According to r²SCAN, CuAuGe (F-43m) has a calculated band gap of 0.00 eV.

At the the RPA on formation and cohesion (on r2SCAN's orbitals) level, trigonal AlSe$_3$Si (P$\bar{3}$1m) shows a cohesive energy by the RPA of 3.73 eV per atom and a formation energy by the RPA of -0.77 eV per atom.